r²SCAN gives an O atom (bonded to 1 In, 1 Ga and 1 Zn; 2.77 Å from the defect) at an O vacancy holding two H (charge +2; as one H on metal and a hydroxyl; the missing O was bonded to 2 Ga and 2 Zn; nearest metals Ga at 1.8 Å, Ga at 1.9 Å, Zn at 2.6 Å, Zn at 3.4 Å and Zn at 3.6 Å) in InGaZnO₄ (amorphous, low density, 5.24 g/cm³) (remark: not checked against measurements; a learned potential made the glass; includes a lasting rearrangement of the glass; without the cell's charged background, about 0.2 eV higher per unit of positive charge; with the core hole its sign may differ) an initial-state O 1s binding-energy shift (relative to its element's mean in the defect-free film) of -0.55 eV and an initial-state O 1s binding-energy shift (relative to the same atom without the defect) of -0.06 eV.